Calculated properties

GaNbO4 in Pnc2 by r²SCAN → root-mean-square displacement of Ga along one axis at 298 K 0.069 Å, root-mean-square displacement of Nb along one axis at 298 K 0.059 Å, root-mean-square displacement of O along one axis at 298 K 0.073 Å